Task: estimate the a collision-limit estimate on r²SCAN-D4//PBE0-D3(BJ) result for the gas-phase reaction BiMe2(OH) → BiMe2 + OH (remark: not checked against measurements).
Answer: log₁₀ of the upper-bound high-pressure-limit rate coefficient in s⁻¹ at 200 °C -15.6, log₁₀ of the upper-bound high-pressure-limit rate coefficient in s⁻¹ at 300 °C -9.9 and log₁₀ of the upper-bound high-pressure-limit rate coefficient in s⁻¹ at 400 °C -5.8

Q: What does a collision-limit estimate on ωB97M-V//PBE0-D3(BJ) give for the gas-phase reaction MoO2(tBu-amd)2 → MoO(tBu-amd)2 + O (tBu-amd: N,N'-di-tert-butylacetamidinato) (remark: not checked against measurements; the functionals disagree widely)?
A: The log₁₀ of the upper-bound high-pressure-limit rate coefficient in s⁻¹ at 200 °C is -37.1, the log₁₀ of the upper-bound high-pressure-limit rate coefficient in s⁻¹ at 300 °C is -27.7 and the log₁₀ of the upper-bound high-pressure-limit rate coefficient in s⁻¹ at 400 °C is -21.0.

Task: estimate the a collision-limit estimate on PBE0-D3(BJ) result for the gas-phase reaction CoCl2(NH2Me) → CoCl2 + MeNH2 (remark: not checked against measurements).
Answer: log₁₀ of the upper-bound high-pressure-limit rate coefficient in s⁻¹ at 200 °C 3.6, log₁₀ of the upper-bound high-pressure-limit rate coefficient in s⁻¹ at 300 °C 5.9 and log₁₀ of the upper-bound high-pressure-limit rate coefficient in s⁻¹ at 400 °C 7.5

Task: estimate the a collision-limit estimate on r²SCAN-D4//PBE0-D3(BJ) result for the gas-phase reaction WCl4(NMe2)2 → WCl3(NMe2)2 + Cl (remark: not checked against measurements).
Answer: log₁₀ of the upper-bound high-pressure-limit rate coefficient in s⁻¹ at 200 °C -13.2, log₁₀ of the upper-bound high-pressure-limit rate coefficient in s⁻¹ at 300 °C -7.9 and log₁₀ of the upper-bound high-pressure-limit rate coefficient in s⁻¹ at 400 °C -4.2

Q: What does a collision-limit estimate on r²SCAN-D4//PBE0-D3(BJ) give for the gas-phase reaction Hf(NEt2)(OMe)3 → Hf(NEt2)(OMe)2 + OMe (remark: not checked against measurements)?
A: The log₁₀ of the upper-bound high-pressure-limit rate coefficient in s⁻¹ at 200 °C is -31.8, the log₁₀ of the upper-bound high-pressure-limit rate coefficient in s⁻¹ at 300 °C is -22.9 and the log₁₀ of the upper-bound high-pressure-limit rate coefficient in s⁻¹ at 400 °C is -16.6.

Task: estimate the a collision-limit estimate on PBE0-D3(BJ) result for the gas-phase reaction PH2(NHtBu) → PH2 + NHtBu (remark: not checked against measurements).
Answer: log₁₀ of the upper-bound high-pressure-limit rate coefficient in s⁻¹ at 200 °C -13.2, log₁₀ of the upper-bound high-pressure-limit rate coefficient in s⁻¹ at 300 °C -7.6 and log₁₀ of the upper-bound high-pressure-limit rate coefficient in s⁻¹ at 400 °C -3.6

Q: What does a collision-limit estimate on CCSD(T)//PBE0-D3(BJ) give for the gas-phase reaction GaCl(NH2)2 → GaCl(NH2) + NH2 (remark: not checked against measurements)?
A: The log₁₀ of the upper-bound high-pressure-limit rate coefficient in s⁻¹ at 200 °C is -22.8, the log₁₀ of the upper-bound high-pressure-limit rate coefficient in s⁻¹ at 300 °C is -15.7 and the log₁₀ of the upper-bound high-pressure-limit rate coefficient in s⁻¹ at 400 °C is -10.7.

Task: estimate the a collision-limit estimate on PBE0-D3(BJ) result for the gas-phase reaction TaF5(NH3) → TaF5 + NH3 (remark: not checked against measurements).
Answer: log₁₀ of the upper-bound high-pressure-limit rate coefficient in s⁻¹ at 200 °C 3.8, log₁₀ of the upper-bound high-pressure-limit rate coefficient in s⁻¹ at 300 °C 6.1 and log₁₀ of the upper-bound high-pressure-limit rate coefficient in s⁻¹ at 400 °C 7.7

Task: estimate the a collision-limit estimate on ωB97M-V//PBE0-D3(BJ) result for the gas-phase reaction [Ti(OH)4]2 → 2 Ti(OH)4 (remark: not checked against measurements).
Answer: log₁₀ of the upper-bound high-pressure-limit rate coefficient in s⁻¹ at 200 °C 10.3, log₁₀ of the upper-bound high-pressure-limit rate coefficient in s⁻¹ at 300 °C 12.0 and log₁₀ of the upper-bound high-pressure-limit rate coefficient in s⁻¹ at 400 °C 13.1

Task: estimate the a collision-limit estimate on PBE0-D3(BJ) result for the gas-phase reaction Hf(OMe)4(OH2) → Hf(OMe)4 + H2O (remark: not checked against measurements; at the collision or kT/h limit).
Answer: log₁₀ of the upper-bound high-pressure-limit rate coefficient in s⁻¹ at 300 °C 13.1 and log₁₀ of the upper-bound high-pressure-limit rate coefficient in s⁻¹ at 400 °C 13.1

Q: What does a collision-limit estimate on ωB97M-V//PBE0-D3(BJ) give for the gas-phase reaction HfF4(thf) → HfF4 + THF (thf: tetrahydrofuran) (remark: not checked against measurements)?
A: The log₁₀ of the upper-bound high-pressure-limit rate coefficient in s⁻¹ at 200 °C is 6.3, the log₁₀ of the upper-bound high-pressure-limit rate coefficient in s⁻¹ at 300 °C is 8.2 and the log₁₀ of the upper-bound high-pressure-limit rate coefficient in s⁻¹ at 400 °C is 9.6.

Q: What does a collision-limit estimate on r²SCAN-D4//PBE0-D3(BJ) give for the gas-phase reaction PMe2(NCO) → PMe2 + NCO (remark: not checked against measurements)?
A: The log₁₀ of the upper-bound high-pressure-limit rate coefficient in s⁻¹ at 200 °C is -21.2, the log₁₀ of the upper-bound high-pressure-limit rate coefficient in s⁻¹ at 300 °C is -14.3 and the log₁₀ of the upper-bound high-pressure-limit rate coefficient in s⁻¹ at 400 °C is -9.4.

Q: What does a collision-limit estimate on ωB97M(2)//PBE0-D3(BJ) give for the gas-phase reaction Ni(PMe3)4 → Ni(PMe3)3 + PMe3 (remark: not checked against measurements)?
A: The log₁₀ of the upper-bound high-pressure-limit rate coefficient in s⁻¹ at 200 °C is 1.6, the log₁₀ of the upper-bound high-pressure-limit rate coefficient in s⁻¹ at 300 °C is 5.1 and the log₁₀ of the upper-bound high-pressure-limit rate coefficient in s⁻¹ at 400 °C is 7.6.

Task: estimate the a collision-limit estimate on ωB97M-V//PBE0-D3(BJ) result for the gas-phase reaction ZrCl3(OtBu) → ZrCl2(OtBu) + Cl (remark: not checked against measurements).
Answer: log₁₀ of the upper-bound high-pressure-limit rate coefficient in s⁻¹ at 200 °C -36.5, log₁₀ of the upper-bound high-pressure-limit rate coefficient in s⁻¹ at 300 °C -27.1 and log₁₀ of the upper-bound high-pressure-limit rate coefficient in s⁻¹ at 400 °C -20.5

Q: What does a collision-limit estimate on ωB97M-V//PBE0-D3(BJ) give for the gas-phase reaction LaCl3(OMe2) → LaCl3 + Me2O (remark: not checked against measurements)?
A: The log₁₀ of the upper-bound high-pressure-limit rate coefficient in s⁻¹ at 200 °C is 5.1, the log₁₀ of the upper-bound high-pressure-limit rate coefficient in s⁻¹ at 300 °C is 7.3 and the log₁₀ of the upper-bound high-pressure-limit rate coefficient in s⁻¹ at 400 °C is 8.8.

Task: estimate the a collision-limit estimate on CCSD(T)//PBE0-D3(BJ) result for the gas-phase reaction Zr(OMe)3(OEt) → Zr(OMe)2(OEt) + OMe (remark: not checked against measurements).
Answer: log₁₀ of the upper-bound high-pressure-limit rate coefficient in s⁻¹ at 200 °C -32.4, log₁₀ of the upper-bound high-pressure-limit rate coefficient in s⁻¹ at 300 °C -23.2 and log₁₀ of the upper-bound high-pressure-limit rate coefficient in s⁻¹ at 400 °C -16.7